monoclinic Cs2Li2Cd2Se3S (C2) / DFT-PBEsol (remark: without LO-TO splitting) / highest-frequency Γ mode without LO–TO splitting: 338 1/cm
trigonal Hf2PtS5Se (P3m1) / rVV10 (remark: without LO-TO splitting) / highest-frequency Γ mode without LO–TO splitting: 319 1/cm
Ba3NiO4 (R-3c), -2.4% uniaxial strain along [11-20] / DFT-HSE06 (remark: without LO-TO splitting) / highest-frequency Γ mode without LO–TO splitting: 614 1/cm
hexagonal Hf2GaO (P6_3/mmc) / DFT-HSE06 (remark: without LO-TO splitting) / highest-frequency Γ mode without LO–TO splitting: 456 1/cm